DFT results

Task: estimate the PET-OMat-S (machine-learned potential) result for SnSiBi2Te6 (P31m, trigonal) (remark: doubtful: it includes the strain energy of another functional's geometry).
Answer: mixing energy relative to SnBiTe3 and SiBiTe3 in the P-31m structure 5.083 meV/atom